Calculated properties

compound & symmetry & functional & result & experiment \\
\hline
monoclinic sodium yttrium bromide (Na3YBr6) & P21/c & r²SCAN & mass per unit volume 3.57 g/cc; decomposition energy ΔEd (compound minus competing phases) 11 meV per atom; cohesive energy of the solid 3.47 eV per atom & - \\
Sc3Ni9In4 & Pm-3m & r²SCAN & E_form -0.34 eV per atom & - \\
CoTiO2(OH)3 & Cm & r²SCAN+rVV10 & mean atomic volume 8.6 Å3/atom & - \\
Mn(CN2)2 & P-3m1 & r²SCAN+rVV10 & magnetization M 0.00 μ_B/atom & - \\
orthorhombic FeSeS & Pca21 & r²SCAN & mean atomic volume 14.6 Å3/atom & - \\
hexagonal lead manganite (PbMnO3) & P63mc & r²SCAN+U & magnetization M 0.00 μ_B/atom & - \\
tetragonal GdIr2Be2 & I4/mmm & r²SCAN & shear modulus 63.1 GPa; Young's modulus E 160 GPa & - \\
Lu3O4Cl & Cmcm & HSE & calculated minimum direct energy gap 5.56 eV & - \\
monoclinic Ga(BH4)Cl2 & P21/m & r²SCAN+D4 & mass per unit volume 1.96 g/cc; decomposition energy ΔEd (compound minus competing phases) 51 meV per atom & - \\
triclinic TlCuF6 & P-1 & r²SCAN & calculated electronic band gap 1.31 eV & - \\
monoclinic Na2MnSe3 & C2/m & r²SCAN+rVV10 & E_form -0.99 eV per atom & - \\
hexagonal barium digermanide (BaGe2) & P6/mmm & r²SCAN & mass per unit volume 5.52 g/cc; decomposition energy ΔEd (compound minus competing phases) 93 meV per atom; cohesive energy of the solid 3.80 eV per atom; density of states at the Fermi energy 0.44 per eV per atom & BaGe2 (orthorhombic BaSi2 type, Pnma): density = 5.14 g/cm³ \\
monoclinic Zr2Bi & C2/m & GGA-PBE & calculated electronic band gap 0.00 eV & - \\
tetragonal Eu2AlGe2 & P4/mbm & r²SCAN & bulk modulus 58 GPa & - \\
Cu4CrSe4 & I-42m & r²SCAN & magnetization M 0.22 μ_B/atom & - \\
M-yttrium orthotantalate & - & GGA-PBE & mass per unit volume 7.37 g/cc; decomposition energy ΔEd (compound minus competing phases) -51 meV per atom; cohesive energy of the solid 7.39 eV per atom & YTaO4 (phase not stated): density = 7.5 g/cm³ (Nb-activated phosphor) \\